compound, system, functional, net spin moment of the cell [μB], largest spin moment on one atom [μB]
palmierite-type strontium orthovanadate, "Cu-for-vanadium substitution, 1 in every 4 substituted", mBEEF, 2.001, 0.689